formula; symmetry; case; functional; remark; result
monoclinic gallium(III) oxide; -; N_i, spin magnetic moments of 0 and 1 μB in charge states +3 and +2, respectively, metastable in charge state +3; HISS; the same atoms are lower as another defect; "mass-weighted displacement ΔQ between the charge states (+3/+2) 2.90 amu^½ Å; largest displacement of an atom between the charge states (+3/+2) 0.18 Å"
m-hafnia; -; Se_O, O site type: 4 × Hf at mean 2.20 Å, spin polarization 0 μB at q = +4 and 1 μB at q = +3, metastable minimum used for q = +3; DD-r2SCAN; "it has rearranged away from the named sites; one charge is never the lowest (negative U); an unsure charge correction"; "mass-weighted displacement ΔQ between the charge states (+4/+3) 4.29 amu^½ Å; largest displacement of an atom between the charge states (+4/+3) 0.35 Å"
near-interface H interstitial in the m-ZrO2(001)/a-SiO2 stack; -; 6.3 Å from interface 1 in a-SiO2, bonded to 1 O for q = +1 and to 1 Si for q = -1; HSE06; "one site in one model; its depth differs with its charge; this method missed its lab check; includes rebonding"; mass-weighted displacement ΔQ between the charge states (+1/-1) 8.7 amu^½ Å
beta-silicon nitride; -; Si_N, N site type: 3 × Si at mean 1.74 Å, spin polarization 1 μB at q = 0 and 0 μB at q = -1, metastable minimum used for q = 0; HSE06; one charge is never the lowest (negative U); "mass-weighted displacement ΔQ between the charge states (0/-1) 3.63 amu^½ Å; largest displacement of an atom between the charge states (0/-1) 0.57 Å"
diamond cubic Si; Fd-3m; C on Si's site next to interstitial H, net spin 1 μB at charge 0 and 0 μB at charge -1; HISS; -; "mass-weighted displacement ΔQ between the charge states (0/-1) 1.34 amu^½ Å; largest displacement of an atom between the charge states (0/-1) 0.17 Å"
alpha-quartz silicon dioxide; P3221; (H_i–As_Si) defect complex, spin magnetic moments of 1 and 0 μB in charge states +1 and 0, respectively, metastable in charge state +1; HISS; "it has rearranged away from the named sites; one charge is never the lowest (negative U)"; "mass-weighted displacement ΔQ between the charge states (+1/0) 4.54 amu^½ Å; largest displacement of an atom between the charge states (+1/0) 1.63 Å"
hydrogen interstitial near the heterointerface of an amorphous Al2O3 film on amorphous InGa3Zn2O8; -; within amorphous InGa3Zn2O8, 4.0 Å off interface 1, attached to 1 O in charge state q = +1, to 1 Ga and 1 Zn in charge state q = -1; HSE06; "one site in one model; one charge is only metastable; includes a wider rearrangement of the stack; this method missed its lab check; includes rebonding"; mass-weighted displacement ΔQ between the charge states (+1/0) 16.3 amu^½ Å
wurtzite AlN; P63mc; Be on Al's site next to a vacancy of Al, net spin 2 μB at charge +2 and 1 μB at charge +1; r²SCAN; the same atoms are lower as another defect; "mass-weighted displacement ΔQ between the charge states (+2/+1) 1.04 amu^½ Å; largest displacement of an atom between the charge states (+2/+1) 0.11 Å"
InGaZnO4 (IGZO); P2/m; Co_Ga, ordered cation arrangement, net magnetization 3 μB (q = +1), 4 μB (q = 0); r²SCAN; the spin is unsure; "mass-weighted displacement ΔQ between the charge states (+1/0) 1.74 amu^½ Å; largest displacement of an atom between the charge states (+1/0) 0.17 Å"
GaN (gallium(III) nitride); -; Mo_Ga, total spin moment of 1 μB in the +2 charge state and 2 μB in the +1 charge state; r²SCAN; -; "mass-weighted displacement ΔQ between the charge states (+2/+1) 1.09 amu^½ Å; largest displacement of an atom between the charge states (+2/+1) 0.08 Å"
m-zirconium dioxide; -; Te_O, O site type: 4 × Zr at mean 2.21 Å, spin polarization 1 μB at q = +3 and 0 μB at q = +2, metastable minimum used for q = +2; r²SCAN; "it has rearranged away from the named sites; one charge is never the lowest (negative U)"; "mass-weighted displacement ΔQ between the charge states (+3/+2) 3.16 amu^½ Å; largest displacement of an atom between the charge states (+3/+2) 0.26 Å"
GaP (gallium(III) phosphide); -; Au_Ga, total spin moment of 2 μB in the 0 charge state and 1 μB in the -1 charge state; r²SCAN; the spin is unsure; "mass-weighted displacement ΔQ between the charge states (0/-1) 2.05 amu^½ Å; largest displacement of an atom between the charge states (0/-1) 0.09 Å"
hydrogen interstitial near the heterointerface of an amorphous Al2O3 film on amorphous InGaZn4O7; -; within amorphous InGaZn4O7, 3.9 Å off interface 2, attached to 1 O in charge state q = +1, to 1 In and 1 Zn in charge state q = -1; HSE06; "one site in one model; one charge is only metastable; the glass itself may hold the carrier; includes a wider rearrangement of the stack; its depth differs with its charge; this method missed its lab check; includes rebonding"; mass-weighted displacement ΔQ between the charge states (+1/-1) 18.4 amu^½ Å
4H-silicon carbide; -; Fe_i, spin magnetic moments of 2 and 3 μB in charge states +2 and +1, respectively, metastable in charge state +2; HSE06; a lower electronic state was found; "mass-weighted displacement ΔQ between the charge states (+2/+1) 1.09 amu^½ Å; largest displacement of an atom between the charge states (+2/+1) 0.09 Å"
O vacancy in the near-interface region of a SiO2/Si3N4 heterostructure; -; site in the amorphous SiO2 film, 1.5 Å off interface 1, CN = 2 (Si); HSE06; "one site in one model; one charge is only metastable; includes a wider rearrangement of the stack; the carrier is trapped on other atoms nearby; this method missed its lab check; includes rebonding"; mass-weighted displacement ΔQ between the charge states (+1/0) 17.0 amu^½ Å
alpha-aluminum oxide; -; P_O, total spin moment of 1 μB in the 0 charge state and 0 μB in the -1 charge state; HISS; -; "mass-weighted displacement ΔQ between the charge states (0/-1) 1.27 amu^½ Å; largest displacement of an atom between the charge states (0/-1) 0.12 Å"